Formula & Case & Theory & Remark & Result \\
\hline
aqueous Si(GeH$_{3}$)(OH)F-GeH$_{3}$ + HF$_{2}$⁻ reaction (Si–Ge cleavage, SiGe cluster model) & with 3 extra explicit water molecules and 1 M etchant, via an associative route & PBE0-D3(BJ)/SMD//B3LYP-D4 & this method missed its lab check; the vibrations don't confirm a saddle & G$_{rel}$(TS2) at 25 °C (Si–Ge bond rupture, isolated reactants = 0) 43.4 kJ mol⁻¹ \\
the aqueous cleavage of the Ti-O bond of TiF3-OSi(OH)3 (a cluster model of a silicate of Ti) by F⁻ & 3 further explicit waters, etchant at 1 mol/L, a path on which the metal first binds the new group & LC-ωPBE-D3(BJ)/SMD//B3LYP-D4 & this method missed its lab check; the vibrations don't confirm a saddle; includes the metal's uptake of water; the metal may hold too few waters; forms with a further bridge, which can be much lower, were left out & G$_{rel}$(TS2) at 25 °C (Ti–O bond rupture, isolated reactants = 0) -30.1 kJ mol⁻¹ \\
the aqueous cleavage of the Si-Si bond of Si(OH)3-Si(SiH3)(GeH3)2 (a cluster model of SiGe) by OH⁻ & 3 further explicit waters, etchant at 1 mol/L, associative path & ωB97M-V/SMD//B3LYP-D4 & this method missed its lab check; in ωB97M-V/SMD it lies below a neighboring minimum, so is no barrier from that side & ΔG‡ of TS2 (Si–Si scission, 25 °C) measured from the separated reactants 1.8 kJ mol⁻¹ \\
aqueous SiH$_{2}$(GeH$_{3}$)-GeH$_{3}$ + HF$_{2}$⁻ reaction (Si–Ge cleavage, SiGe cluster model) & with 6 extra explicit water molecules and 1 M etchant, via an associative route & ωB97M-V/SMD//B3LYP-D4 & this method missed its lab check; no saddle was found, so a constrained structure stands in for it & G$_{rel}$(TS2) at 25 °C (Si–Ge bond rupture, isolated reactants = 0) 84.2 kJ mol⁻¹; ΔG(TS3) vs. separated reactants (Si–F formation, H transfer, 25 °C) 86.7 kJ mol⁻¹ \\
Si–Cl bond scission by HF$_{2}$⁻(aq) in the Si(SiH$_{3}$)$_{3}$–Cl cluster representing a halogen-etched Si surface & no added explicit waters, c(etchant) = 1 mol dm⁻³, via an associative pathway & PBE0-D3(BJ)/SMD//B3LYP-D4 & this method missed its lab check; no saddle was found, so a constrained structure stands in for it; with so few waters the separated reactants lie too high, so the etchant seems too reactive & G$_{rel}$(TS2) at 25 °C (Si–Cl bond rupture, isolated reactants = 0) -7.3 kJ mol⁻¹ \\
breaking of the silicon-silicon bond in SiH(SiH$_{3}$)$_{2}$-SiH$_{3}$ (a molecular model of silicon) by the HF$_{2}$⁻ ion in water & with 6 extra explicit water molecules and 1 M etchant, via an associative route & LC-ωPBE-D3(BJ)/SMD//B3LYP-D4 & this method missed its lab check; no saddle was found, so a constrained structure stands in for it & ΔG‡ of TS2 (Si–Si scission, 25 °C) measured from the separated reactants 144.3 kJ mol⁻¹ \\
the aqueous cleavage of the Hf-O bond of Hf(OH)3-OHf(OH)3 (a cluster model of HfO2) by two HF & 3 further explicit waters, etchant at 1 mol/L, its parts already together, a path on which the metal first binds the new group & LC-ωPBE-D3(BJ)/SMD//B3LYP-D4 & this method missed its lab check; includes the metal's uptake of water; the metal may hold too few waters; forms with a further bridge, which can be much lower, were left out & relative free energy of TS2 at 25 °C (Hf-F bond formation, separated reactants taken as zero) -127.2 kJ mol⁻¹ \\
the aqueous cleavage of the Ge-Ge bond of Ge(OGeH3)3-GeH3 (a cluster model of germanium under its native oxide) by HF2⁻ & 3 further explicit waters, etchant at 1 mol/L, associative path & r2SCAN-D4/SMD//B3LYP-D4 & this method missed its lab check; no saddle was found, so a constrained structure stands in for it & ΔG‡ of TS2 (Ge–Ge scission, 25 °C) measured from the separated reactants 139.3 kJ mol⁻¹ \\
the aqueous cleavage of the Si-O bond of Si(CH3)2(OH)-OSi(OH)3 (a cluster model of a low-k organosilicate) by HF2⁻ & 3 further explicit waters, etchant at 1 mol/L, associative path & PBE0-D3(BJ)/SMD//B3LYP-D4 & this method missed its lab check; no saddle was found, so a constrained structure stands in for it & Gibbs free energy of TS2 (Si–O bond cleavage with H transfer) relative to the separated reactants at 25 °C 75.5 kJ mol⁻¹ \\
H$_{3}$PO$_{4}$-aided B-N bond scission by H2O in B(NH$_{2}$)(OH)-NHB(NH$_{2}$)$_{2}$ (cluster representing boron nitride), aqueous phase & with 3 extra explicit water molecules and 1 M etchant, via an associative route & ωB97M-V/C-PCM//B3LYP-D4 & this method missed its lab check; in ωB97M-V/SMD it lies below a neighboring minimum, so is no barrier from that side & relative free energy of the second transition structure (H transfer) at 25 °C, with the sum of the isolated reactants set to zero 12.8 kJ mol⁻¹ \\
the aqueous cleavage of the Si-O bond of Si(OSiH3)(OH)F-OSiH3 (a cluster model of SiO2) by HF2⁻ with NH4⁺ & 3 further explicit waters, etchant at 1 mol/L, its parts already together, associative path & ωB97M-V/SMD//B3LYP-D4 & this method missed its lab check; in ωB97M-V/SMD it lies below a neighboring minimum, so is no barrier from that side; the vibrations don't confirm a saddle & relative free energy of the second transition structure (H transfer) at 25 °C, with the sum of the isolated reactants set to zero 28.4 kJ mol⁻¹ \\
H$_{3}$O⁺-assisted cleavage of the Si–O bond by HF in water for the SiH$_{2}$(GeH$_{3}$)-OH cluster model of SiGe & 3 extra explicit H2O, [preassociated etchant] = 1 M, associative mechanism & r2SCAN-D4/SMD//B3LYP-D4 & this method missed its lab check; no saddle was found, so a constrained structure stands in for it & G$_{rel}$(TS2) at 25 °C (Si–O bond rupture, isolated reactants = 0) 20.4 kJ mol⁻¹ \\
breaking of the silicon-silicon bond in SiF$_{3}$-SiH$_{2}$SiH$_{3}$ (a molecular model of silicon) by the OH⁻ ion in water & with 3 extra explicit water molecules and 1 M etchant, via an associative route & ωB97M-V/SMD//B3LYP-D4 & this method missed its lab check; in ωB97M-V/SMD it lies below a neighboring minimum, so is no barrier from that side & Gibbs free energy of TS2 (2 H transfers) relative to the separated reactants at 25 °C 15.8 kJ mol⁻¹ \\
aqueous HF–HCl etching of the Si-O bond of Si(OH)$_{2}$-O in the ring cluster Si(OH)$_{2}$O(SiH$_{2}$O) (model of strained SiO$_{2}$) & 3 extra explicit H2O, [preassociated etchant] = 1 M, associative mechanism & ωB97M-V/C-PCM//B3LYP-D4 & this method missed its lab check; no saddle was found, so a constrained structure stands in for it; in ωB97M-V/SMD it lies below a neighboring minimum, so is no barrier from that side & Gibbs free energy of TS2 (Si–O bond cleavage with H transfer) relative to the separated reactants at 25 °C -22.4 kJ mol⁻¹ \\
Si-O bond-breaking step in the wet etch of Si(CH$_{3}$)$_{2}$(OH)-OSiH$_{3}$ (cluster model of an organosilicate low-k dielectric) by aqueous HF$_{2}$⁻ with NH$_{4}$⁺ & 3 extra explicit H2O, [preassociated etchant] = 1 M, associative mechanism & r2SCAN-D4/SMD//B3LYP-D4 & this method missed its lab check; in ωB97M-V/SMD it lies below a neighboring minimum, so is no barrier from that side & Gibbs free energy of TS2 (Si–O bond cleavage with H transfer) relative to the separated reactants at 25 °C 66.0 kJ mol⁻¹ \\
the aqueous cleavage of the Si-N bond of Si(CH3)3-NHSiH3 (a cluster model of SiCN) by F⁻ with NH4⁺ & 3 further explicit waters, etchant at 1 mol/L, its parts already together, associative path & LC-ωPBE-D3(BJ)/SMD//B3LYP-D4 & this method missed its lab check; in ωB97M-V/SMD it lies below a neighboring minimum, so is no barrier from that side & G$_{rel}$(TS2) at 25 °C (Si–N bond rupture, isolated reactants = 0) 40.0 kJ mol⁻¹ \\